Simulation summary

With MACE-MPA-0 (machine-learned potential), we obtain for Nb3IrNi3Si5 (#160) (remark: without LO-TO splitting) a maximum zone-center phonon frequency (no LO-TO splitting) of 297 cm-1. Calculations on YRh2B2C (I4/mmm) (at 20 GPa) with HSE06 (remark: without LO-TO splitting) yield a maximum zone-center phonon frequency (no LO-TO splitting) of 1419 cm-1. Calculations on MgSc3Ni2 (#123) with PET-OMat-S (machine-learned potential) (remark: without LO-TO splitting) yield a maximum zone-center phonon frequency (no LO-TO splitting) of 269 cm-1. Calculations on SrPb2Te3 (#71) with PBEsol (remark: without LO-TO splitting) yield a maximum zone-center phonon frequency (no LO-TO splitting) of 143 cm-1. Calculations on TaIr3Al2 (#123) with PET-OMAD-S (machine-learned potential) (remark: without LO-TO splitting) yield a maximum zone-center phonon frequency (no LO-TO splitting) of 394 cm-1. Calculations on Ba2ScTaO6 (#123) (-1.5% uniaxial strain along [001], other dimensions held) with PBEsol (remark: without LO-TO splitting) yield a maximum zone-center phonon frequency (no LO-TO splitting) of 790 cm-1. With PBEsol, we obtain for Sc2Ag2Cu2CdIn (#115) (remark: without LO-TO splitting) a maximum zone-center phonon frequency (no LO-TO splitting) of 221 cm-1. Calculations on Ag3SeH (#221) with PBEsol (remark: without LO-TO splitting) yield a maximum zone-center phonon frequency (no LO-TO splitting) of 424 cm-1. With vdW-DF-C09, we obtain for CTe2 (Cmce) (remark: without LO-TO splitting) a maximum zone-center phonon frequency (no LO-TO splitting) of 1014 cm-1. Calculations on mercury dibromide (#36) (at 1.5 GPa) with rev-vdW-DF2 (remark: without LO-TO splitting) yield a maximum zone-center phonon frequency (no LO-TO splitting) of 215 cm-1. Calculations on LuHfZr2N4 (P2/m) with PBEsol (remark: without LO-TO splitting) yield a maximum zone-center phonon frequency (no LO-TO splitting) of 561 cm-1. With PET-OMat-S+D3(BJ) (machine-learned potential), we obtain for Ca2PbBr6 (#162) (remark: without LO-TO splitting) a maximum zone-center phonon frequency (no LO-TO splitting) of 205 cm-1. With PET-OMat-S (machine-learned potential), we obtain for Zr4CuAl (#123) (remark: without LO-TO splitting) a maximum zone-center phonon frequency (no LO-TO splitting) of 266 cm-1. Calculations on Fe2PtB2 (P4/mbm) with SevenNet-0 (machine-learned potential) (remark: doubtful: it relaxed to a cell whose proportions differ from the given one's by over 8%; without LO-TO splitting) yield a maximum zone-center phonon frequency (no LO-TO splitting) of 675 cm-1. With PET-OMAD-S (machine-learned potential), we obtain for MgHg3STe3 (#25) (remark: without LO-TO splitting) a maximum zone-center phonon frequency (no LO-TO splitting) of 319 cm-1. Calculations on Ca3GeO5 (#140) with SevenNet-0 (machine-learned potential) (remark: without LO-TO splitting) yield a maximum zone-center phonon frequency (no LO-TO splitting) of 772 cm-1. With PET-OMat-S (machine-learned potential), we obtain for In2Sb2B3N7 (#44) (remark: without LO-TO splitting) a maximum zone-center phonon frequency (no LO-TO splitting) of 936 cm-1. Calculations on FePt6Zn (#123) with MACE-MPA-0 (machine-learned potential) (remark: without LO-TO splitting) yield a maximum zone-center phonon frequency (no LO-TO splitting) of 192 cm-1. Calculations on Bi2ScS4Cl (#12) with PET-OMAD-S (machine-learned potential) (remark: without LO-TO splitting) yield a maximum zone-center phonon frequency (no LO-TO splitting) of 298 cm-1. Calculations on rock-salt SnP (Fm-3m) with LDA (remark: without LO-TO splitting) yield a maximum zone-center phonon frequency (no LO-TO splitting) of 139 cm-1. Calculations on Pd4Au2Ag3 (#12) with EAM (force field) (remark: without LO-TO splitting) yield a maximum zone-center phonon frequency (no LO-TO splitting) of 183 cm-1. With PET-OMat-S (machine-learned potential), we obtain for C4H14Br2CoN2O6 (P21/c) (remark: without LO-TO splitting) a maximum zone-center phonon frequency (no LO-TO splitting) of 3529 cm-1. With PET-MAD-S 1.6 (machine-learned potential), we obtain for SnC14Si (#160) (remark: without LO-TO splitting) a maximum zone-center phonon frequency (no LO-TO splitting) of 1287 cm-1. With PBEsol, we obtain for Pd2Sn3Pb (Pn-3m) (remark: without LO-TO splitting) a maximum zone-center phonon frequency (no LO-TO splitting) of 155 cm-1.